First-principles data

DFT-PBEsol gives La2PdSn4 in Pm a volume per atom of 26.3 Å³/atom.